[PBE] Hf2VSiO8 (P-4m2), at 1.5 GPa: net magnetic moment = 0.08 μB per atom
[PBE] tetragonal Cs3Ag2Cl5 (P4/mmm, #123): formation energy = -1.20 eV per atom
[PBEsol] trigonal Ta2Nb3VN6 (P3m1, #156), +3% [1-100] uniaxial strain: volume = 10.5 Å³ per atom
[SevenNet-0 (machine-learned potential)] ScGa2AlN4 (P-42m), at 8 GPa: volume = 11.6 Å³ per atom
[HSE06] cubic CeB6 (Pm-3m, #221): largest spin moment on one atom = 0.917 μB [measured: ordered moment = 0.7 μB (CaB6 type, for Ce, 1.3 K)]
[PET-OMat-S (machine-learned potential)] trigonal HfZr2CN2 (P3m1, #156): bulk modulus = 232 GPa
[PBE+D3(BJ)] trigonal Ga4TeSe3 (P3m1, #156), strained +0.75% in shear between [1-100] and [0001]: mean distance to the nearest neighbour = 2.492 Å, shortest distance from Te to its first shell of neighbours = 2.620 Å, longest distance from Te to its first shell of neighbours = 2.622 Å
[PBE] La2Zr2O7 pyrochlore, +1.5% [001] uniaxial strain: energy relative to the unstrained cell = 2.060 meV/atom, uniaxial stress, positive in tension = 3.087 GPa
[LDA] CuPt-ordered In2AsSb (R3m), -0.8% biaxial strain in the (11-20) plane: volume = 30.6 Å³ per atom
[CHGNet 0.3.0+D3(BJ) (machine-learned potential)] trigonal Rb4TiPtBr12 (P-3m1, #164), biaxially strained by +1.6% in the (0001) plane: energy relative to the unstrained cell = 1.412 meV/atom, mean in-plane stress, positive in tension = 0.441 GPa
[PBE] orthorhombic Ta3Si5Ge8 (Pmm2, #25): formation energy = 0.46 eV per atom
[PBEsol] monoclinic GeSi13 (Cm, #8): mean electron effective mass = 0.26 electron masses
[PBEsol] spinel Y2CdS4 (Fd-3m), +1% biaxial strain in the (001) plane (remark: without LO-TO splitting): highest zone-center phonon frequency = 328 cm⁻¹
[GFN1-xTB (tight binding)] rhombohedral Ge9Si (R3m, #160), strained +1.5% in shear between [1-100] and [0001]: energy relative to the unstrained cell = 0.517 meV/atom, shear stress = 0.456 GPa
[PBEsol] Sb2GaAs3 (I-4m2), on the lattice of In2GaAs3: mean distance to the nearest neighbour = 2.531 Å, mean distance from the Sb site to its 4 nearest neighbours = 2.680 Å
[PBEsol] tetragonal LuNi2Si2 (I4/mmm, #139): resistivity times mean free path, ρλ (along c) = 7.072 10⁻¹⁶ Ω m²